First-principles data

ordered MgAl$_{0.75}$In$_{0.25}$ (R$\bar{3}$m, rhombohedral) by DFT-PBEsol -> mass per unit volume 3.018 g/cc, mean nearest-neighbor separation 3.002 Å, unit-cell edge length a 6.219 Å, unit-cell edge length c 14.44 Å, average distance from Al to its 12 nearest neighbors 3.056 Å, average distance from In to its 12 nearest neighbors 3.056 Å
ThBiSe (P4/nmm, tetragonal), (001) surface, 8.7 Å slab by DFT-PBEsol -> density of states N(E) averaged over approximately E$_F$ ± 0.2 eV 0.536 states/eV per atom
4H-SiC (P6$_3$mc, hexagonal), neutral vacant C site (site 2 of 2), (0001) biaxial strain ε = -0.75%, 32-atom cell, C-rich limit by DFT-r2SCAN (remark: doubtful: it includes the strain energy of another functional's geometry) -> formation energy 4.73 eV
FeCoB$_2$ (I$\bar{4}$m2, tetragonal), (100) surface, 7.3 Å slab by DFT-PBEsol -> density of states N(E) averaged over approximately E$_F$ ± 0.2 eV 0.668 states/eV per atom, spin polarization near the Fermi level -42.95 %, largest single-site spin moment (m$_{max}$) 1.772 Bohr magnetons